crystal  space group  method  calculated minimum vertical band gap [eV]
Li2H2OS  No. 6  GW (G₀W₀@PBE)  5.759